Simulation summary

| Compound | Space group | Case | Functional | Result |
|---|---|---|---|---|
| (112)-oriented CuAuSn surface | I4/mmm | - | r2SCAN+rVV10 | WF 4.61 eV |
| Fe6Al2B | Fm-3m | - | DFT-r2SCAN | E_f -0.08 eV atom⁻¹ |
| HfTaC2 | R-3m | compare: mixture | PBEsol against the same mixture relaxed again | E(compound) − E(competing-phase mixture) in PBEsol -14 meV per atom |
| (241)-oriented monoclinic Gd2MoO6 surface | - | - | DFT-r2SCAN | surface energy γ 0.97 J/m2 |